Calculations on La5Ir2 in C2/c, #15 with r²SCAN yield a density of 8.36 g/cm³, an energy above the convex hull of competing phases of -2 meV/atom, a cohesive energy of 5.45 eV per atom and a D(EF) of 1.02 per eV per atom.
Calculations on Cd2Ga2Se5 in R3m, #160 with r2SCAN+rVV10 yield a density of 5.56 g/cm³, an energy above the convex hull of competing phases of 184 meV/atom, a cohesive energy of 3.02 eV per atom and a D(EF) of 0.15 per eV per atom.
Calculations on CaGeSe2 in Pnma with r2SCAN+rVV10 yield a density of 4.23 g/cm³, an energy above the convex hull of competing phases of 176 meV/atom and a cohesive energy of 4.03 eV per atom.
Calculations on CaHgCd2 in Cmcm, #63 with r²SCAN yield a density of 7.91 g/cm³, an energy above the convex hull of competing phases of 7 meV/atom, a cohesive energy of 1.54 eV per atom and a D(EF) of 0.42 per eV per atom.
With r2SCAN+rVV10, we obtain for Zr4TiSiSb2 in I4/mcm, #140 a density of 7.09 g/cm³, an energy above the convex hull of competing phases of -26 meV/atom, a cohesive energy of 5.80 eV per atom and a D(EF) of 0.68 per eV per atom.
Calculations on LaScCu4 in P6/mmm, #191 with r2SCAN+rVV10 yield a density of 6.84 g/cm³, an energy above the convex hull of competing phases of 11 meV/atom, a cohesive energy of 4.36 eV per atom and a D(EF) of 0.59 per eV per atom.
Calculations on ytterbium stannate pyrochlore with r²SCAN yield a density of 8.41 g/cm³, an energy above the convex hull of competing phases of -40 meV/atom and a cohesive energy of 5.41 eV per atom.
With optB86b-vdW, we obtain for Ti2AsTe2 in R-3m, #166 a density of 6.26 g/cm³, an energy above the convex hull of competing phases of -9 meV/atom and a D(EF) of 0.50 per eV per atom.
Calculations on chalcopyrite BeGeAs2 with r2SCAN+rVV10 yield a density of 4.90 g/cm³, an energy above the convex hull of competing phases of -65 meV/atom and a cohesive energy of 3.76 eV per atom.
Calculations on Mg7PdSc16O32 in P-43m, #215 with r2SCAN0 yield a density of 3.75 g/cm³ and an energy above the convex hull of competing phases of 80 meV/atom.
Calculations on AgZnInTe3 in C222, #21 with r2SCAN+rVV10 yield a density of 5.88 g/cm³, an energy above the convex hull of competing phases of 14 meV/atom and a cohesive energy of 2.88 eV per atom.
With r2SCAN+rVV10, we obtain for Ca16Mg7MnBi16 in P1 a density of 5.66 g/cm³, an energy above the convex hull of competing phases of 6 meV/atom and a cohesive energy of 3.19 eV per atom.
With r²SCAN, we obtain for Ba3Sb2O6 in P-1, #2 a density of 5.57 g/cm³, an energy above the convex hull of competing phases of -35 meV/atom and a cohesive energy of 4.97 eV per atom.
With r2SCAN+rVV10, we obtain for beta-BaCu2S2 a density of 5.81 g/cm³, an energy above the convex hull of competing phases of 8 meV/atom and a cohesive energy of 4.46 eV per atom.
Calculations on La6Ir3Pt in P21/m, #11 with r²SCAN yield a density of 9.13 g/cm³, an energy above the convex hull of competing phases of 3 meV/atom, a cohesive energy of 5.90 eV per atom and a D(EF) of 0.63 per eV per atom.
With PBEsol, we obtain for PrAl2Si2 in P-3m1, #164 a density of 4.00 g/cm³, an energy above the convex hull of competing phases of 18 meV/atom and a D(EF) of 0.37 per eV per atom.